Calculated properties

Compound; Symmetry; Functional; Result
Mg6PdAu5; Immm; r2SCAN; "elastic stiffness constant C44 58.8 GPa; elastic stiffness constant C55 14.9 GPa; elastic stiffness constant C66 59.3 GPa"
IrMoSi; Pnma, no. 62; r2SCAN; "elastic stiffness constant C44 137 GPa; elastic stiffness constant C55 133 GPa; elastic stiffness constant C66 173 GPa"
GaDy3O6; Cmc2_1, no. 36; r2SCAN; "elastic stiffness constant C11 275 GPa; elastic stiffness constant C12 86.4 GPa; elastic stiffness constant C13 98.1 GPa; elastic stiffness constant C22 261 GPa; elastic stiffness constant C23 96.4 GPa; elastic stiffness constant C33 321 GPa"
C7H6AgN5; P21/c; r2SCAN+rVV10; "elastic stiffness constant C11 54.1 GPa; elastic stiffness constant C12 10.9 GPa; elastic stiffness constant C13 19.2 GPa; elastic stiffness constant C22 22.2 GPa; elastic stiffness constant C23 11.1 GPa; elastic stiffness constant C33 102 GPa"
Al4Pd2Y3; C2/m, no. 12; r2SCAN; "elastic stiffness constant C11 151 GPa; elastic stiffness constant C12 70.3 GPa; elastic stiffness constant C13 41.0 GPa; elastic stiffness constant C22 158 GPa; elastic stiffness constant C23 68.2 GPa; elastic stiffness constant C33 134 GPa"
Co2TaB4; Immm, no. 71; r2SCAN; "elastic stiffness constant C44 214 GPa; elastic stiffness constant C55 205 GPa; elastic stiffness constant C66 217 GPa"
Pt2Pd; I4/mmm, no. 139; r2SCAN; "elastic stiffness constant C11 346 GPa; elastic stiffness constant C12 169 GPa; elastic stiffness constant C13 201 GPa; elastic stiffness constant C33 271 GPa; elastic stiffness constant C44 72.8 GPa; elastic stiffness constant C66 40.9 GPa"
NbCaO4; P-1, no. 2; r2SCAN; "elastic stiffness constant C45 -20.5 GPa; elastic stiffness constant C46 -0.7 GPa; elastic stiffness constant C56 -4.5 GPa"
C12H8CdN2O5; P-1; r2SCAN+rVV10; "elastic stiffness constant C11 41.3 GPa; elastic stiffness constant C12 13.6 GPa; elastic stiffness constant C13 9.6 GPa; elastic stiffness constant C22 97.8 GPa; elastic stiffness constant C23 26.4 GPa; elastic stiffness constant C33 108 GPa"
Al5Ti2Zr; I4/mmm, no. 139; r2SCAN; "elastic stiffness constant C11 202 GPa; elastic stiffness constant C12 80.7 GPa; elastic stiffness constant C13 65.2 GPa; elastic stiffness constant C33 212 GPa; elastic stiffness constant C44 106 GPa; elastic stiffness constant C66 92.0 GPa"
CuHoS2; Pnma, no. 62; r2SCAN; "elastic stiffness constant C44 25.5 GPa; elastic stiffness constant C55 45.2 GPa; elastic stiffness constant C66 26.5 GPa"
MnCaLi3N3; R-3, no. 148; r2SCAN; "elastic stiffness constant C11 208 GPa; elastic stiffness constant C12 52.1 GPa; elastic stiffness constant C13 41.1 GPa; elastic stiffness constant C33 164 GPa; elastic stiffness constant C44 66.6 GPa; elastic stiffness constant C14 3.5 GPa"
V8Ta3Hf; P3m1, no. 156; r2SCAN; "elastic stiffness constant C11 239 GPa; elastic stiffness constant C12 181 GPa; elastic stiffness constant C13 161 GPa; elastic stiffness constant C33 266 GPa; elastic stiffness constant C44 31.1 GPa; elastic stiffness constant C14 -0.2 GPa"
Ag3Pd2La2; C2/m, no. 12; r2SCAN; "elastic stiffness constant C44 33.2 GPa; elastic stiffness constant C55 26.7 GPa; elastic stiffness constant C66 25.5 GPa; elastic stiffness constant C15 -2.3 GPa; elastic stiffness constant C25 7.9 GPa; elastic stiffness constant C35 -3.7 GPa"
RhEuO3; Pnma, no. 62; r2SCAN; "elastic stiffness constant C44 46.1 GPa; elastic stiffness constant C55 104 GPa; elastic stiffness constant C66 80.6 GPa"
AgLaCa2F8; I4/mmm, no. 139; r2SCAN; "elastic stiffness constant C11 129 GPa; elastic stiffness constant C12 50.5 GPa; elastic stiffness constant C13 58.4 GPa; elastic stiffness constant C33 155 GPa; elastic stiffness constant C44 29.4 GPa; elastic stiffness constant C66 23.4 GPa"
ordered GeSe0.25S0.75; P-1, no. 2; r2SCAN+rVV10; "elastic stiffness constant C11 88.5 GPa; elastic stiffness constant C12 13.4 GPa; elastic stiffness constant C13 10.7 GPa; elastic stiffness constant C22 99.8 GPa; elastic stiffness constant C23 11.8 GPa; elastic stiffness constant C33 48.0 GPa"
Ba5As2O2; Ima2, no. 46; r2SCAN+rVV10; "elastic stiffness constant C44 23.5 GPa; elastic stiffness constant C55 16.0 GPa; elastic stiffness constant C66 19.5 GPa"
C12H11N3OS; P-1, no. 2; r2SCAN+rVV10; "elastic stiffness constant C24 6.3 GPa; elastic stiffness constant C25 -2.6 GPa; elastic stiffness constant C26 -1.7 GPa; elastic stiffness constant C34 -1.4 GPa; elastic stiffness constant C35 -3.7 GPa; elastic stiffness constant C36 1.1 GPa"
AlCrTa; Amm2, no. 38; r2SCAN; "elastic stiffness constant C44 123 GPa; elastic stiffness constant C55 84.2 GPa; elastic stiffness constant C66 78.5 GPa"
CrFe4LaSr4O15; Cm, no. 8; r2SCAN+U; "elastic stiffness constant C11 240 GPa; elastic stiffness constant C12 103 GPa; elastic stiffness constant C13 95.0 GPa; elastic stiffness constant C22 307 GPa; elastic stiffness constant C23 84.9 GPa; elastic stiffness constant C33 294 GPa"
C10H9Mo2N3O8; P-1, no. 2; r2SCAN+rVV10; "elastic stiffness constant C44 19.5 GPa; elastic stiffness constant C55 10.5 GPa; elastic stiffness constant C66 7.2 GPa; elastic stiffness constant C14 2.6 GPa; elastic stiffness constant C15 -3.9 GPa; elastic stiffness constant C16 -2.0 GPa"
PdMgCa; Pnma, no. 62; r2SCAN; "elastic stiffness constant C11 85.1 GPa; elastic stiffness constant C12 41.8 GPa; elastic stiffness constant C13 34.5 GPa; elastic stiffness constant C22 75.9 GPa; elastic stiffness constant C23 48.6 GPa; elastic stiffness constant C33 81.5 GPa"
Ag4P3Se4; P-1, no. 2; r2SCAN; "elastic stiffness constant C45 -1.2 GPa; elastic stiffness constant C46 -2.0 GPa; elastic stiffness constant C56 0.6 GPa"
Al3PtZr2; R-3m, no. 166; r2SCAN; "elastic stiffness constant C11 263 GPa; elastic stiffness constant C12 79.0 GPa; elastic stiffness constant C13 87.7 GPa; elastic stiffness constant C33 279 GPa; elastic stiffness constant C44 96.7 GPa; elastic stiffness constant C14 -2.1 GPa"
Zr2Au6Zn; C2/m; r2SCAN; elastic stiffness constant C46 4.0 GPa
TlCuSO5H; P2_1/m, no. 11; r2SCAN+rVV10; "elastic stiffness constant C44 5.0 GPa; elastic stiffness constant C55 17.9 GPa; elastic stiffness constant C66 19.9 GPa; elastic stiffness constant C15 10.4 GPa; elastic stiffness constant C25 -0.1 GPa; elastic stiffness constant C35 7.6 GPa"
CuPtNi; Imm2, no. 44; r2SCAN; "elastic stiffness constant C44 88.9 GPa; elastic stiffness constant C55 45.8 GPa; elastic stiffness constant C66 105 GPa"
AuSr2P; P2_1/m, no. 11; r2SCAN+rVV10; elastic stiffness constant C46 -5.7 GPa
ordered W0.5Mo0.5O3; P2_1/c, no. 14; r2SCAN; elastic stiffness constant C46 -0.8 GPa
YFeAl4; Pmma; r2SCAN; "elastic stiffness constant C11 152 GPa; elastic stiffness constant C12 67.4 GPa; elastic stiffness constant C13 46.0 GPa; elastic stiffness constant C22 163 GPa; elastic stiffness constant C23 57.9 GPa; elastic stiffness constant C33 178 GPa"
SnPtPdRh; Pmmm, no. 47; r2SCAN; "elastic stiffness constant C44 82.9 GPa; elastic stiffness constant C55 79.6 GPa; elastic stiffness constant C66 85.4 GPa"